Calculated properties

At the CHGNet 0.3.0 (machine-learned potential) level, Ag2Co2AlGaO6 (Pmm2) (remark: not the ground state; doubtful: it relaxed to a cell whose proportions differ from the given one's by over 8%) shows a mean atomic volume of 12.1 Å³/atom. At the PBE+D3(BJ) level, CuAu-type InGaP2 shows a mean atomic volume of 22.8 Å³/atom.